Calculated properties

At the DFT-r2SCAN level, the (111) surface of L12 NbRh₃ (4.4 Å slab) shows a mean density of states in a window of roughly ±0.2 eV centred on EF of 1.054 states/eV per atom.
At the DFT-HSE06 level, Ta₄AuSiC₂ [P-6m2] shows a mean density of states in a window of roughly ±0.2 eV centred on EF of 0.310 states/eV per atom.
At the mBEEF level, the (100) surface of Mg2LaInSi [I4mm] (6.6 Å film) (remark: doubtful) shows a mean density of states in a window of roughly ±0.2 eV centred on EF of 0.709 states/eV per atom.
At the DFT (LDA) level, the (110) surface of Ti3MoRh2 [P4/mmm] (6.6 Å film) shows a mean density of states in a window of roughly ±0.2 eV centred on EF of 1.027 states/eV per atom.
At the DFT-r2SCAN level, the (0001) surface of Co₂PtNi₃ [R-3m] (12.4 Å slab) shows a mean density of states in a window of roughly ±0.2 eV centred on EF of 0.964 states/eV per atom, an electron spin polarization in an energy window around EF of -69.22 % and a maximum spin magnetic moment on a single atom of 2.063 μB.
According to DFT-r2SCAN, the (101) surface of Ba3Cu2O6 [I4/mmm] (7.7 Å film) has a mean density of states in a window of roughly ±0.2 eV centred on EF of 0.614 states/eV per atom.
At the HSE12s+SOC level, the (010) surface of InTeS [Cmcm] (13.8 Å slab) shows a mean density of states in a window of roughly ±0.2 eV centred on EF of 0.445 states/eV per atom.
At the rev-vdW-DF2 level, the (110) surface of Ti₃MoN₂ [C2/m] (11.3 Å slab) shows a mean density of states in a window of roughly ±0.2 eV centred on EF of 0.731 states/eV per atom.